| Crystal | System | Theory | Remark | Result |
|---|---|---|---|---|
| elementary step *CH3CHCHC → *CH3CCHC + *H on the Ni/Si-terminated (010) facet of NiSi in the cell setting with b < a < c | - | harmonic transition-state theory on r²SCAN+rVV10//rev-vdW-DF2 | the same calculation in rev-vdW-DF2 missed its lab check on barriers | decadic logarithm of the forward rate coefficient in s⁻¹ at 200 °C 0.2; decadic logarithm of the forward rate coefficient in s⁻¹ at 300 °C 2.5; decadic logarithm of the forward rate coefficient in s⁻¹ at 400 °C 4.1; log10 k_b (s⁻¹ per site, unit coverages) at 300 °C 1.5 |
| the reaction H2* → 2 H* on Rh(111) precovered with 9.9 O per nm² | 1.01 nm² cell | harmonic transition-state theory on optB88-vdW//rev-vdW-DF2 | the same calculation in rev-vdW-DF2 missed its lab check on clean surfaces' barriers; the layer rearranges into a higher form than its reference, and a lower one may exist; the search may have missed a lower arrangement of the layer; getting through the layer probably has a higher barrier | decadic logarithm of the forward rate coefficient in s⁻¹ at 200 °C 4.8; decadic logarithm of the forward rate coefficient in s⁻¹ at 300 °C 5.8; decadic logarithm of the forward rate coefficient in s⁻¹ at 400 °C 6.4; log10 k_b (s⁻¹ per site, unit coverages) at 300 °C 10.0; log10 γ (reaction probability per gas-phase collision with the surface, no blocking by the layer, 300 °C) -5.8 |
| bimolecular surface reaction of Al(CH3)2 and RuF5 adsorbates to Al(CH3)2F and RuF4 adsorbates on the (0001) face of ruthenium | - | harmonic transition-state theory on optB88-vdW//rev-vdW-DF2 | the same calculation in rev-vdW-DF2 missed its lab check on barriers; only an estimate, as no saddle converged; a reactant or product has no intact minimum | log10 of the forward rate constant in s⁻¹ at 200 °C, per site at unit coverages 13.0; log10 of the forward rate constant in s⁻¹ at 300 °C, per site at unit coverages 13.1; log10 of the forward rate constant in s⁻¹ at 400 °C, per site at unit coverages 13.1 |
| surface reaction COOH_ads → CO_ads + OH_ads over Mo(110) | - | harmonic transition-state theory on r²SCAN+rVV10//rev-vdW-DF2 | the same calculation in rev-vdW-DF2 missed its lab check on barriers | decadic logarithm of the forward rate coefficient in s⁻¹ at 200 °C 8.6; decadic logarithm of the forward rate coefficient in s⁻¹ at 300 °C 9.4; decadic logarithm of the forward rate coefficient in s⁻¹ at 400 °C 9.9; log10 k_b (s⁻¹ per site, unit coverages) at 300 °C -2.6 |
| surface reaction Ta(CH3)2(NH2)Cl2* → Ta(CH3)(NH2)Cl2* + CH3* on the N termination of ε-phase TaN(10-11) | - | harmonic transition-state theory on RPBE//rev-vdW-DF2 | - | decadic logarithm of the forward rate coefficient in s⁻¹ at 200 °C 9.1; decadic logarithm of the forward rate coefficient in s⁻¹ at 300 °C 9.8; decadic logarithm of the forward rate coefficient in s⁻¹ at 400 °C 10.4; log10 k_b (s⁻¹ per site, unit coverages) at 300 °C 0.8 |
| reaction SiHI2* → SiI2* + H* on Si-terminated ZrSi2(021) (axes c < a < b) | - | harmonic transition-state theory on RPBE//rev-vdW-DF2 | - | decadic logarithm of the forward rate coefficient in s⁻¹ at 200 °C 7.8; decadic logarithm of the forward rate coefficient in s⁻¹ at 300 °C 8.7; decadic logarithm of the forward rate coefficient in s⁻¹ at 400 °C 9.3; log10 k_b (s⁻¹ per site, unit coverages) at 300 °C 5.0 |
| breakdown of Ti(HCl)NCl3 already adsorbed on N/Ti-terminated TiN(100) into TiNCl3* and HCl* | - | harmonic transition-state theory on RPBE//rev-vdW-DF2 | freeing the products takes more than this barrier; only an estimate, as no saddle converged; a reactant or product has no intact minimum | decadic logarithm of the forward rate coefficient in s⁻¹ at 200 °C 12.5; decadic logarithm of the forward rate coefficient in s⁻¹ at 300 °C 12.5; decadic logarithm of the forward rate coefficient in s⁻¹ at 400 °C 12.5 |
| the reaction IrF* → Ir* + F* on Ir(111) | - | harmonic transition-state theory on r²SCAN+rVV10//rev-vdW-DF2 | the same calculation in rev-vdW-DF2 missed its lab check on barriers | decadic logarithm of the forward rate coefficient in s⁻¹ at 200 °C -2.5; decadic logarithm of the forward rate coefficient in s⁻¹ at 300 °C 0.1; decadic logarithm of the forward rate coefficient in s⁻¹ at 400 °C 2.0; log10 k_b (s⁻¹ per site, unit coverages) at 300 °C 12.8 |
| reaction Mo(cyclo[CCHCHCHCHCH])(C6H6)* → Mo(C6H6)* + cyclo[CCHCHCHCHCH]* on Mo/N-terminated β-Mo2N(001) | - | harmonic transition-state theory on r²SCAN+rVV10//rev-vdW-DF2 | the same calculation in rev-vdW-DF2 missed its lab check on barriers; a much lower path may exist | decadic logarithm of the forward rate coefficient in s⁻¹ at 200 °C -8.3; decadic logarithm of the forward rate coefficient in s⁻¹ at 300 °C -4.6; decadic logarithm of the forward rate coefficient in s⁻¹ at 400 °C -2.0; log10 k_b (s⁻¹ per site, unit coverages) at 300 °C 3.2 |
| loss of one H atom from adsorbed CH3CH(CH3)CH3 to the Al/Sc-terminated Al3Sc(111) surface, leaving CH3CH(CH2)CH3* and H* | - | harmonic transition-state theory on r²SCAN+rVV10//rev-vdW-DF2 | the same calculation in rev-vdW-DF2 missed its lab check on barriers | decadic logarithm of the forward rate coefficient in s⁻¹ at 200 °C -0.7; decadic logarithm of the forward rate coefficient in s⁻¹ at 300 °C 1.5; decadic logarithm of the forward rate coefficient in s⁻¹ at 400 °C 3.1; log10 k_b (s⁻¹ per site, unit coverages) at 300 °C 2.5; log10 of the reactive sticking coefficient at 300 °C -10.2 |
| Al–F bond cleavage in Al(CH3CH(CH2)CH3)F2* to give Al(CH3CH(CH2)CH3)F* and F* on the Al-terminated γ-TiAl(110) surface | - | harmonic transition-state theory on RPBE//rev-vdW-DF2 | - | decadic logarithm of the forward rate coefficient in s⁻¹ at 200 °C 7.2; decadic logarithm of the forward rate coefficient in s⁻¹ at 300 °C 8.2; decadic logarithm of the forward rate coefficient in s⁻¹ at 400 °C 9.0; log10 k_b (s⁻¹ per site, unit coverages) at 300 °C 11.4; log10 of the reactive sticking coefficient at 300 °C -0.4 |
| reaction Al(iPr-amd)Cl2* → AlCl2* + iPr-amd* on Al-terminated θ-CuAl2(001) | iPr-amd: N,N'-diisopropylacetamidinate | harmonic transition-state theory on optB88-vdW//rev-vdW-DF2 | the same calculation in rev-vdW-DF2 missed its lab check on barriers | decadic logarithm of the forward rate coefficient in s⁻¹ at 200 °C 4.7; decadic logarithm of the forward rate coefficient in s⁻¹ at 300 °C 6.3; decadic logarithm of the forward rate coefficient in s⁻¹ at 400 °C 7.5; log10 k_b (s⁻¹ per site, unit coverages) at 300 °C 2.1; log10 of the reactive sticking coefficient at 300 °C -3.7 |
| surface reaction RhCl(CO)2(ads) + H(ads) → Rh(CO)2(ads) + HCl(ads) on the Si-terminated (011) surface of MnP-type RhSi (lattice parameters b < a < c) | - | harmonic transition-state theory on rev-vdW-DF2 | this method missed its lab check on barriers | log10 of the forward rate constant in s⁻¹ at 200 °C, per site at unit coverages 0.6; log10 of the forward rate constant in s⁻¹ at 300 °C, per site at unit coverages 3.1; log10 of the forward rate constant in s⁻¹ at 400 °C, per site at unit coverages 4.9; log10 k_b (s⁻¹ per site, unit coverages) at 300 °C 6.7 |
| reaction Rh(Cp)* → Rh(cyclo[CCHCHCHCH])* + H* on Al/Rh-terminated RhAl(110) | - | harmonic transition-state theory on RPBE//rev-vdW-DF2 | - | decadic logarithm of the forward rate coefficient in s⁻¹ at 200 °C -3.5; decadic logarithm of the forward rate coefficient in s⁻¹ at 300 °C -0.7; decadic logarithm of the forward rate coefficient in s⁻¹ at 400 °C 1.2; log10 k_b (s⁻¹ per site, unit coverages) at 300 °C 7.6 |
| reaction Ti(N(CH3)2)3(Cp)* → Ti(N(CH3)2)3* + (Cp)* on Al-terminated Al3Ti(110) | - | harmonic transition-state theory on r²SCAN+rVV10//rev-vdW-DF2 | the same calculation in rev-vdW-DF2 missed its lab check on barriers; the barrier may be too low, as DFT didn't follow the whole path; DFT didn't follow the whole path | decadic logarithm of the forward rate coefficient in s⁻¹ at 200 °C 0.9; decadic logarithm of the forward rate coefficient in s⁻¹ at 300 °C 3.1; decadic logarithm of the forward rate coefficient in s⁻¹ at 400 °C 4.7; log10 k_b (s⁻¹ per site, unit coverages) at 300 °C -6.0; log10 of the reactive sticking coefficient at 300 °C -7.4 |
| reaction H2* → 2 H* on Si-terminated tetragonal MoSi2(112) precovered with 14.5 O per nm² | slab area 1.24 × 10⁻¹⁴ cm² per cell | harmonic transition-state theory on optB88-vdW//rev-vdW-DF2 | the same calculation in rev-vdW-DF2 missed its lab check on clean surfaces' barriers; the surface itself rearranges; the layer has a lower arrangement that the search missed; may include a further rebuilding of the surface | decadic logarithm of the forward rate coefficient in s⁻¹ at 200 °C 0.6; decadic logarithm of the forward rate coefficient in s⁻¹ at 300 °C 2.4; decadic logarithm of the forward rate coefficient in s⁻¹ at 400 °C 3.6; log10 k_b (s⁻¹ per site, unit coverages) at 300 °C -5.3 |
| reaction Al(Me-amd)Cl* → AlCl* + Me-amd* on Al-terminated RuAl(100) | Me-amd: N,N'-dimethylacetamidinate | harmonic transition-state theory on r²SCAN+rVV10//rev-vdW-DF2 | the same calculation in rev-vdW-DF2 missed its lab check on barriers | decadic logarithm of the forward rate coefficient in s⁻¹ at 200 °C 7.9; decadic logarithm of the forward rate coefficient in s⁻¹ at 300 °C 9.1; decadic logarithm of the forward rate coefficient in s⁻¹ at 400 °C 9.9; log10 k_b (s⁻¹ per site, unit coverages) at 300 °C 9.5 |
| splitting of surface-bound Zn(C2H5)(acac) into Zn(C2H5)* and acac* at Ni(111) | acac: acetylacetonate | harmonic transition-state theory on RPBE//rev-vdW-DF2 | no saddle was found on the path; the reactant is unbound in this method, so this means little | decadic logarithm of the forward rate coefficient in s⁻¹ at 200 °C 12.8; decadic logarithm of the forward rate coefficient in s⁻¹ at 300 °C 12.9; decadic logarithm of the forward rate coefficient in s⁻¹ at 400 °C 13.0 |
| the reaction Al(C2H5)3F* + IrF5* → Al(C2H5)2F* + Ir(C2H5)F5* on Al/Ir-terminated IrAl(110) | - | harmonic transition-state theory on r²SCAN+rVV10//rev-vdW-DF2 | the same calculation in rev-vdW-DF2 missed its lab check on barriers; a bond is so stretched that an adsorbate may be little more than its pieces; a lower path, on which other bonds change too, may exist; a lower minimum lies just before the saddle; only an estimate, as no saddle converged; further bonds break past the saddle | log10 of the forward rate constant in s⁻¹ at 200 °C, per site at unit coverages -8.9; log10 of the forward rate constant in s⁻¹ at 300 °C, per site at unit coverages -4.9; log10 of the forward rate constant in s⁻¹ at 400 °C, per site at unit coverages -2.0 |
| SiFI₃(a) → SiI₃(a) + F(a) on the (110) face of CsCl-prototype RuSi terminated by both Ru and Si | - | harmonic transition-state theory on optB88-vdW//rev-vdW-DF2 | the same calculation in rev-vdW-DF2 missed its lab check on barriers; only an estimate, as no saddle converged; further bonds break past the saddle | decadic logarithm of the forward rate coefficient in s⁻¹ at 200 °C 8.8; decadic logarithm of the forward rate coefficient in s⁻¹ at 300 °C 9.6; decadic logarithm of the forward rate coefficient in s⁻¹ at 400 °C 10.2; log10 k_b (s⁻¹ per site, unit coverages) at 300 °C 0.4; log10 of the reactive sticking coefficient at 300 °C 0.0 |